Calculated properties

Crystal & System & Theory & Remark & Result \\
\hline
amorphous Ga-Zn mixed oxide with a molar Ga-to-Zn ratio of 1:5 & Zn atom (neighbours O at 1.86, 1.94, 2.19 and 2.26 Å; nearest metal Zn at 2.84 Å; 2.59 Å from the defect) at interstitial H (charge +1; as a hydroxyl; nearest metals Zn at 2.5 Å, Ga at 2.5 Å, Zn at 2.5 Å, Zn at 2.6 Å and Zn at 2.7 Å) & r²SCAN & such values missed their lab check; a learned potential made the glass & ⁶⁷Zn quadrupole coupling C_Q (eQV_zz/h) -38.6 MHz; η (EFG) 0.85 \\
amorphous In-Ga-Zn oxide (In:Ga:Zn = 2:1:3) & Zn atom (bonded to 5 O; to 4 O without the defect; 2.84 Å from the defect) at interstitial H (charge -1; as a hydroxyl; nearest metals Zn at 2.3 Å, Zn at 2.3 Å, Zn at 2.5 Å, Zn at 2.6 Å and Zn at 2.8 Å) & HSE06 on r²SCAN geometries & such values missed their lab check; a learned potential made the glass; metals trap two of the electrons, and in HSE06 such forms are almost never as stable as charge +1; includes a lasting rearrangement of the glass & ⁶⁷Zn quadrupole coupling C_Q (eQV_zz/h) -25.4 MHz \\